Computed values

| Formula | Symmetry | Case | Theory | Result |
|---|---|---|---|---|
| AlIn2N3 | P-3m1 | P = 2 GPa | PBE | softest optical mode frequency at q = 0 (negative if unstable) 111.1 cm^-1 |
| ordered ZnSe0.5Te0.5 | P3m1 | - | PBE | formation energy from the elements -0.55 eV per atom |